DFT results

LAK run on FrAt [Pm-3m], (110)-oriented surface, 16.5-Å-thick slab finished: valence band maximum below the vacuum level = 4.87 eV